DFT results

crystal & symmetry & case & method & result \\
\hline
SnTaHfS$_6$ & No. 156 & at 4 GPa & r2SCAN meta-GGA & density of electronic states g(E) within roughly 0.2 eV on either side of the Fermi level 0.232 states/eV per atom \\
CrTiPb$_2$O$_6$ & No. 123 & on the lattice of Ca2TiCrO6 & DFT (PBE) & density of electronic states g(E) within roughly 0.2 eV on either side of the Fermi level 0.287 states/eV per atom; spin polarisation near the Fermi level 99.75 %; largest local spin magnetic moment μ$_{spin}$ 1.905 μ_B \\